| Formula | Case | Functional | Remark | Result |
|---|---|---|---|---|
| CH3C(CH2)CH3 on Si-terminated Mo3Si(110) with 14.8 preadsorbed Si atoms per nm² | simulation cell of 1.35 nm² in the surface plane | optB88-vdW//rev-vdW-DF2 | the same calculation in rev-vdW-DF2 missed its lab check on clean surfaces; the surface itself rearranges; the layer rearranges into a higher form than its reference, and a lower one may exist; an adsorbed state may be short-lived; the layer has a lower arrangement that the search missed | adsorbate binding energy (negative = attractive) -1.85 eV |
| Rh(acac)(cod) adsorbed on Rh(111) precovered with 15.9 Zn per nm² | 1.57 nm² cell, acac: acetylacetonate, cod: 1,5-cyclooctadiene | r2SCAN+rVV10//rev-vdW-DF2 | the same calculation in rev-vdW-DF2 missed its lab check on clean surfaces; the slab's lower magnetic state isn't used | adsorbate binding energy (negative = attractive) -1.04 eV |
| CH4 adsorbed on GaAs(110), with one OH on each top Ga and one H on each top As | coverage 0.74 per nm², intact | r2SCAN+rVV10 | not checked against measurements; the surface is metastable, as it has a lower form | electronic adsorption energy ΔE_ads, exothermic negative -0.15 eV |
| hexafluorobutadiene adsorbed on hydroxylated wurtzite ZnO(0001), with 5.6 bridging OH per nm² | associative (non-dissociative) adsorption at 0.92 nm⁻² | rev-vdW-DF2//r2SCAN+rVV10 | not checked against measurements; the slab has an unscreened polarization field; a bond of the surface opens | electronic adsorption energy ΔE_ads, exothermic negative -2.25 eV |
| ZrCp(NMe2)3 adsorbed on amorphous HfO2 with 6.7 F per nm² | associative (non-dissociative) adsorption at 0.84 nm⁻² | RPBE-D3//r2SCAN+rVV10 | not checked against measurements; one small patch, and a learned potential made the glass; the surface is metastable, as it has a lower form | electronic adsorption energy ΔE_ads, exothermic negative -1.88 eV |
| Zr(NEtMe)4 adsorbed on a free monolayer of MoS2, with one top S in 16 missing | coverage 0.72 per nm², intact | RPBE-D3//r2SCAN+rVV10 | not checked against measurements; the gap nearly closes, so it's sensitive to the cell and method | electronic adsorption energy ΔE_ads, exothermic negative -1.11 eV |
| SiF4 adsorption on the pristine TiN(111) slab with Ti termination | associative (non-dissociative) adsorption at 1.08 nm⁻² | r2SCAN+rVV10 | this method missed its lab check; the slab's magnetism is unchecked; the slab's magnetism is probably much exaggerated; at best metastable, as a reacted form is lower in r2SCAN+rVV10 | electronic adsorption energy ΔE_ads, exothermic negative -1.49 eV |
| WF6(ads) on bare monoclinic-phase ZrO2(001) | associative (non-dissociative) adsorption at 0.93 nm⁻² | RPBE-D3//r2SCAN+rVV10 | not checked against measurements; the surface is metastable, as it has a lower form; at best metastable, as a reacted form is lower in r2SCAN+rVV10; a bond of the surface opens | electronic adsorption energy ΔE_ads, exothermic negative -2.02 eV |
| hexafluoroacetylacetone (enol) adsorbed on Si(110), with one H on each top Si atom | coverage 0.80 per nm², intact | RPBE-D3//r2SCAN+rVV10 | not checked against measurements; at best metastable, as a reacted form is lower in r2SCAN+rVV10 | electronic adsorption energy ΔE_ads, exothermic negative -0.32 eV |
| MoF6 bound to hydroxylated bixbyite-phase In2O3(111), areal density of bridging OH 3.4/nm² | associative (non-dissociative) adsorption at 0.56 nm⁻² | ωB97M-V//r2SCAN+rVV10 | not checked against measurements; at best metastable, as a reacted form is lower in r2SCAN+rVV10; a bond of the surface opens | electronic adsorption energy ΔE_ads, exothermic negative -2.18 eV |
| HCOOH adsorbed on Mo(321) precovered with 10.8 F per nm² | 1.11 nm² cell | optB88-vdW//rev-vdW-DF2 | the same calculation in rev-vdW-DF2 missed its lab check on clean surfaces | adsorbate binding energy (negative = attractive) -0.72 eV; change in adsorbate binding energy from the clean surface (positive = weakened, negative = strengthened) 1.04 eV |
| acetylacetone (enol) adsorbed on AlN(10-10), with one F on each top Al and one H on each top N | associative (non-dissociative) adsorption at 1.08 nm⁻² | RPBE-D3//r2SCAN+rVV10 | not checked against measurements | electronic adsorption energy ΔE_ads, exothermic negative -0.65 eV |
| acetic acid adsorbed on hydroxylated tetragonal SrTiO3(001), SrO-ended, with 3.3 OH that bridge two Sr and 3.3 lattice OH per nm² | associative (non-dissociative) adsorption at 0.83 nm⁻² | rev-vdW-DF2//r2SCAN+rVV10 | not checked against measurements; the real surface's reconstruction is left out; the surface is metastable, as it has a lower form; at best metastable, as a reacted form is lower in r2SCAN+rVV10; a bond of the surface opens | electronic adsorption energy ΔE_ads, exothermic negative -1.10 eV |
| EtOH adsorbed on bare α-Al2O3(1-102) | associative (non-dissociative) adsorption at 0.82 nm⁻² | ωB97M-V//r2SCAN+rVV10 | - | electronic adsorption energy ΔE_ads, exothermic negative -1.93 eV |
| SiCl4 adsorbate on the NiSi(111) slab with mixed Ni–Si termination and a pre-existing Cl adlayer of 6.9 atoms/nm² | simulation cell of 1.16 nm² in the surface plane | r2SCAN+rVV10//rev-vdW-DF2 | the same calculation in rev-vdW-DF2 missed its lab check on clean surfaces | adsorbate binding energy (negative = attractive) -0.40 eV; change in adsorbate binding energy from the clean surface (positive = weakened, negative = strengthened) 0.04 eV |
| OH on clean GaSb(110) | associative (non-dissociative) adsorption at 0.63 nm⁻² | RPBE-D3//r2SCAN+rVV10 | the same calculation in r2SCAN+rVV10 missed its lab check | electronic adsorption energy ΔE_ads, exothermic negative -2.65 eV |
| SiH2I2 adsorbed at 2.9 PF3 nm⁻² precoverage on the Ni-terminated δ-Ni2Si(100) surface (axes b<a<c) | simulation cell of 1.05 nm² in the surface plane | rev-vdW-DF2 | this method missed its lab check on clean surfaces; the layer rearranges into a higher form than its reference, and a lower one may exist; a pose with a barely broken bond is lower; an adsorbate has partly split; an adsorbed state may be short-lived; it may split as it lands | adsorbate binding energy (negative = attractive) -2.26 eV; change in adsorbate binding energy from the clean surface (positive = weakened, negative = strengthened) 0.37 eV |
| AlCl3 adsorbed on Al-terminated γ-TiAl(110) precovered with 4.4 N(CH3)2 per nm² | 1.37 nm² cell | rev-vdW-DF2 | this method missed its lab check on clean surfaces; the surface itself rearranges; the layer rearranges into a higher form than its reference, and a lower one may exist | adsorbate binding energy (negative = attractive) -0.96 eV |
| RuCl2(CO)3 adsorption on the Ru/Si-terminated CsCl-type RuSi(110) surface bearing 4.1 I per nm² | simulation cell of 0.97 nm² in the surface plane | RPBE//rev-vdW-DF2 | the same calculation in rev-vdW-DF2 missed its lab check on clean surfaces | adsorbate binding energy (negative = attractive) -0.30 eV |
| CO-precovered Ir(211) (9.1 CO per nm²) with adsorbed HCOOH | simulation cell of 1.09 nm² in the surface plane | optB88-vdW//rev-vdW-DF2 | the same calculation in rev-vdW-DF2 missed its lab check on clean surfaces | adsorbate binding energy (negative = attractive) -0.68 eV; change in adsorbate binding energy from the clean surface (positive = weakened, negative = strengthened) 0.44 eV |
| ScCp3 adsorbed on Al/Sc-terminated Al3Sc(111) precovered with 3.4 C2H5 per nm² | simulation cell of 2.03 nm² in the surface plane | rev-vdW-DF2 | this method missed its lab check on clean surfaces; the layer rearranges into a higher form than its reference, and a lower one may exist | adsorbate binding energy (negative = attractive) -0.89 eV; change in adsorbate binding energy from the clean surface (positive = weakened, negative = strengthened) 0.58 eV |
| PF3 adsorbed on an IrSi(011) slab (axes b < a < c), Si-terminated and precovered with 16.5 Si per nm² | simulation cell of 1.57 nm² in the surface plane | rev-vdW-DF2 | this method missed its lab check on clean surfaces | adsorbate binding energy (negative = attractive) -0.31 eV |
| Ni(iPr-amd)2 adsorbed on Al/Ni-terminated NiAl(110) precovered with 2.4 CH3 per nm² | 1.64 nm² cell, iPr-amd: N,N'-diisopropylacetamidinate | RPBE//rev-vdW-DF2 | the same calculation in rev-vdW-DF2 missed its lab check on clean surfaces | adsorbate binding energy (negative = attractive) 1.13 eV |
| Al(CH3O)I2/D0_23-ZrAl3(110) (Al-terminated) | - | optB88-vdW//rev-vdW-DF2 | the same calculation in rev-vdW-DF2 missed its lab check | adsorbate binding energy (negative = attractive) -3.05 eV; E_f [Al(s)/CH4(g)/H2O(g)/HI(g)/H2(g) references] -4.77 eV |
| Ru(hfac)2(CO)2 adsorbed on Ru(0001) precovered with 3.8 CO per nm² | 1.59 nm² cell, hfac: hexafluoroacetylacetonate | r2SCAN+rVV10//rev-vdW-DF2 | the same calculation in rev-vdW-DF2 missed its lab check on clean surfaces | adsorbate binding energy (negative = attractive) -3.86 eV; change in adsorbate binding energy from the clean surface (positive = weakened, negative = strengthened) 0.60 eV |
| cyclo[CH2CH2CH2CHCH] adsorbed on Al/Cu-terminated η2-CuAl(001) (axes b < c < a) | - | r2SCAN+rVV10//rev-vdW-DF2 | the same calculation in rev-vdW-DF2 missed its lab check | adsorbate binding energy (negative = attractive) -1.28 eV; energy of formation from CH4(g) and H2(g) 4.15 eV |
| MeOH adsorbed on α-cristobalite SiO2(101) with 4.9 OCH3 per nm² | associative (non-dissociative) adsorption at 0.61 nm⁻² | rev-vdW-DF2//r2SCAN+rVV10 | not checked against measurements; distant slab atoms move, so it may depend on the cell's size | electronic adsorption energy ΔE_ads, exothermic negative -0.40 eV |
| adsorbed MoBr4 on Si-terminated Mo5Si3(110) | - | rev-vdW-DF2 | this method missed its lab check; some starts fell apart, so it may be short-lived | adsorbate binding energy (negative = attractive) -3.17 eV; ΔEf (vs. Mo(s), HBr(g), H2(g)) -4.00 eV |
| EtOH adsorbed on bare Nb(110) | coverage 0.81 per nm², intact | vdW-DF2 | the same calculation in r2SCAN+rVV10 missed its lab check; at best metastable, as a reacted form is lower in r2SCAN+rVV10 | electronic adsorption energy ΔE_ads, exothermic negative -0.77 eV |
| Zr(NEtMe)4 adsorbed on Ge(100)-(2×1), with one OH and one H on each dimer, and every OH on the same side of the row | associative (non-dissociative) adsorption at 0.39 nm⁻² | r2SCAN+rVV10 | not checked against measurements; at best metastable, as a reacted form is lower in r2SCAN+rVV10 | electronic adsorption energy ΔE_ads, exothermic negative -1.31 eV |
| CH4 adsorbed on the CH3-precovered (7.7 nm⁻²), Al/Co-terminated CoAl(110) surface | simulation cell of 0.91 nm² in the surface plane | rev-vdW-DF2 | this method missed its lab check on clean surfaces | adsorbate binding energy (negative = attractive) -0.14 eV; change in adsorbate binding energy from the clean surface (positive = weakened, negative = strengthened) -0.03 eV |
| WF6-adsorbed graphite(0001) | associative (non-dissociative) adsorption at 0.77 nm⁻² | rev-vdW-DF2//r2SCAN+rVV10 | not checked against measurements | electronic adsorption energy ΔE_ads, exothermic negative -0.35 eV |